MgMo4Ir5(1 1 0) surface [P4/mmm], 5.9 Å thick film
functional: DFT-r2SCAN
work function φ: 4.66 eV

Ga2Al4As5Sb [Cm], substitutional S impurity at the As site (site 2 of 5), 1-in-15 replacement
functional: DFT-r2SCAN
remark: doubtful
substitution energy: 0.36 eV

K2MnGeF6 [R-3], substitutional Ag impurity at the Ge site, 1-in-4 replacement
functional: DFT-PBEsol
net spin magnetic moment per cell: 19 Bohr magnetons
maximum local spin moment: 4.186 Bohr magnetons

Ba2WO5 [Pnma], substitutional Er impurity at the Ba site (site 1 of 2), 1-in-8 replacement
functional: DFT-PBEsol
remark: doubtful
net spin magnetic moment per cell: 2.5 Bohr magnetons
maximum local spin moment: 2.468 Bohr magnetons

La2GaTe [R-3m], (11-20) surface, 4.3 Å film
functional: r2SCAN+SOC
remark: doubtful
DOS within ~0.2 eV of E_F: 0.953 states/eV per atom

V4Mo(0001) surface [R-3m], 8.7 Å thick film
functional: vdW-DF2
remark: doubtful: it includes the strain energy of another functional's geometry
surface energy σ: 2.78 J/m²

rock-salt scandium monosulphide [Fm-3m], substitutional Re impurity at the Sc site, 1-in-16 replacement
functional: DFT-r2SCAN
a-axis length: 5.241 Å
mean dopant-site bond length (CN = 6): 2.537 Å
change in average atomic volume: 1.337 %

VRh3(0001) surface [P6_3/mmc], 12.8 Å thick film
functional: DFT-PBEsol
DOS within ~0.2 eV of E_F: 1.030 states/eV per atom

TaNb4Mn5(1 0 1) surface [P4/mmm], 11.9 Å thick film
functional: WC
work function φ: 3.40 eV

Al2B5N7 [Cm], neutral Al vacancy, 70-atom supercell
functional: DFT-HSE06
remark: doubtful
calculated width of the largest electronic gap close to E_F: 1.565 eV

TiIr2Ga [P4/mmm], neutral Ti-on-Ir antisite, 32-atom cell
functional: HISS
DOS within ~0.4 eV of E_F: 0.281 states/eV per atom

HfN (hafnium(III) nitride) [P6_3/mmc], neutral Hf vacancy, 36-atom supercell
functional: DFT-PBEsol
DOS within ~0.4 eV of E_F: 0.243 states/eV per atom

Li2O [P42/mnm], (001) surface, 12.2 Å film
functional: HISS
ionization potential: 6.38 eV

HfTaC2(1 0 0) surface [P4/nmm], 6.4 Å thick film
functional: DFT (LDA)
DOS within ~0.2 eV of E_F: 0.448 states/eV per atom

Mg7In [P-6m2], substitutional Sn impurity at the Mg site (site 2 of 3), 1.59% Sn-doped
functional: PBEsol+D3(BJ)
DOS within ~0.4 eV of E_F: 0.428 states/eV per atom

BaMg2Ge2, film with its surfaces parallel to the (100) planes, approximately 9 Å thick, with Cd on the outermost Mg sites
functional: optB86b-vdW
DOS within ~0.2 eV of E_F: 0.391 states/eV per atom

Y2Zn3 [Cmcm]
functional: DFT-r2SCAN
average volume per atom: 21.4 Å3/atom

RuPt2O6 [P-31m]
functional: HLE17
DOS within ~0.4 eV of E_F: 0.503 states/eV per atom
spin polarisation near the Fermi level: -44.22 %
maximum local spin moment: 0.588 Bohr magnetons

Pb3Sn3SeTe5 [P2/m], neutral Sn vacancy (next to 1 Se and 5 Te), 24-atom supercell, elemental reference states
functional: DFT-r2SCAN
formation energy E_f: 0.70 eV

ZnAlPS [R3m]
functional: DFT-PBEsol
electron effective mass m*: 0.20 mₑ

Hg2Zn3Te5 [Cm]
functional: DFT-r2SCAN
average volume per atom: 31.1 Å3/atom

K5HBr4 [I4/mmm], Cs substituting for K (next to 6 Br), 1 in 15
functional: revPBE0
calculated width of the largest electronic gap close to E_F: 5.012 eV
calculated occupied-unoccupied gap: 5.012 eV

TiNb4Ge3(1 0 1) surface [I4/mcm], 9.0 Å thick film
functional: DFT-HSE06
calculated band gap E_g: 0.00 eV

LiBa3SrBi3O12 [R-3m]
functional: DFT-r2SCAN
electron effective mass m*: 0.32 mₑ